First-principles data

Within HSE06, oxygen interstitial near the heterointerface of an amorphous HfO2 film on amorphous In3GaZn2O8 (1.8 Å into the amorphous In3GaZn2O8 from interface 1, bonded to 1 Hf + 1 In + 1 O at charge +2, bonded to 2 Hf + 1 Zn at charge -2) (remark: one site in one model; shallow levels aren't counted; its depth differs with its charge) is found to have a preferred charge state for a Fermi level at the valence band top of amorphous In3GaZn2O8 of 1 e and a defect charge state with the Fermi level at the conduction band edge of amorphous In3GaZn2O8 of -2 e.